DFT results

| Compound | Symmetry | System | Functional | Remark | Result |
|---|---|---|---|---|---|
| alpha-titanium aluminum carbide 312 | - | temp. 300 K | DFT (r2SCAN) | - | median phonon MFP for thermal transport 51 nm; median group velocity v_g of the heat carriers 3.5 km s⁻¹; median relaxation time of heat-carrying phonons 14 ps |
| SrTe2F10 | C2/c | holes | HSE06+SOC | - | S at carrier concentration 1e+18 cm⁻³ and T = 300 K 704 μV/K; S at carrier concentration 1e+19 cm⁻³ and T = 300 K 506 μV/K; S at carrier concentration 1e+20 cm⁻³ and T = 300 K 311 μV/K; S at carrier concentration 1e+21 cm⁻³ and T = 300 K 142 μV/K |
| podlesnoite (BaCa₂(CO₃)₂F₂) | - | temp. 300 K | DFT (r2SCAN) | - | frequency ω at which the normalized cumulative κ_L reaches 50% 56 cm-1; frequency ω at which the normalized cumulative κ_L reaches 90% 242 cm-1 |
| Nb1 O6 Sc1 Sr2 | No. 14 | holes | r2SCAN+SOC | - | (PF/τ)_max (300 K) 31 ×10¹⁰ W/(m K² s); (PF/τ)_max (600 K) 48 ×10¹⁰ W/(m K² s); (PF/τ)_max (900 K) 54 ×10¹⁰ W/(m K² s) |
| Ag2 Be1 Sn1 Te4 | No. 121 | temp. 300 K | r2SCAN+rVV10 | - | κ_ph 2.0 W/(m·K); isotopically pure κ_ph 2.0 W/(m·K); lattice thermal conductivity κ_L for 100 nm grains 1.2 W/(m·K); phonon thermal diffusivity D_ph 1.5 mm²/s; isochoric heat capacity Cv 1.32 MJ/(m³ K); heat-capacity-weighted anharmonic phonon linewidth as a percentage of frequency 2.8 |
| AgSeO3 | C2/m | - | r2SCAN+rVV10 | without LO-TO splitting | top zone-centre optical mode 802 cm-1 |
| Ga2 Ge1 Te1 | No. 122 | electron carriers | HSE06+SOC | - | S at carrier concentration 1e+18 cm⁻³ and T = 300 K -226 μV/K; S at carrier concentration 1e+19 cm⁻³ and T = 300 K -179 μV/K; S at carrier concentration 1e+20 cm⁻³ and T = 300 K -88 μV/K; S at carrier concentration 1e+21 cm⁻³ and T = 300 K -38 μV/K |
| Ga3 In1 O6 | No. 2 | temp. 600 K | DFT (r2SCAN) | - | κ_L,a 7.2 W/(m·K); lattice thermal conductivity along the b axis 4.6 W/(m·K); lattice thermal conductivity κ_l in the c direction 5.7 W/(m·K) |